Q: What does ωB97M-V/SMD//B3LYP-D4 give for the third intermediate in the aqueous cleavage of the Ge-N bond of GeF3-NHGe(OH)3 (a cluster model of the oxidised surface of a nitride of Ge) by HF with H3O⁺ (3 further explicit waters, etchant at 1 mol/L, its parts already together, associative path; at this point: adduct)?
A: The Ge-N Wiberg bond order (bond to the leaving group) is 0.47, the intrinsic atomic orbital charge on the central Ge is 1.85 e, the intrinsic atomic orbital charge on the leaving N is -0.88 e and the Ge-O Wiberg bond order (new bond) is 0.44.

Q: What does ωB97M-V/SMD//B3LYP-D4 give for the first intermediate in the aqueous cleavage of the Ge-N bond of GeF3-NHGe(OH)3 (a cluster model of the oxidised surface of a nitride of Ge) by HF2⁻ (3 further explicit waters, etchant at 1 mol/L, associative path; at this point: adduct)?
A: The Ge-N Wiberg bond order (bond to the leaving group) is 0.83, the intrinsic atomic orbital charge on the central Ge is 1.83 e, the intrinsic atomic orbital charge on the leaving N is -1.09 e and the Ge-O Wiberg bond order (new bond) is 0.56.

Q: What does ωB97M-V/SMD//B3LYP-D4 give for TS2 of HCl-mediated Ge-N bond scission in aqueous solution for the GeF$_{3}$-NH$_{2}$ cluster (oxidised Ge nitride surface model) (3 further explicit waters, etchant at 1 mol/L, its parts already together, associative path; at this point: H transfer)?
A: The Ge-N Wiberg bond order (bond to the leaving group) is 0.73, the intrinsic atomic orbital charge on the central Ge is 1.67 e and the intrinsic atomic orbital charge on the leaving N is -0.87 e.